At the HSE06 level, a selenium-for-oxygen substitution in Dy$_{2}$O$_{3}$ (dysprosia) [Ia$\bar{3}$, No. 206] shows a d$_{NN}$(Se–O) at q = +6 of 1.69 Å, an off-center distance of the Se dopant, charge state +6 of 2.41 Å, a d$_{NN}$(Se–O) at q = +4 of 1.76 Å, an off-center distance of the Se dopant, charge state +4 of 2.01 Å, a d$_{NN}$(Se–O) at q = +2 of 1.84 Å and an off-center distance of the Se dopant, charge state +2 of 1.35 Å.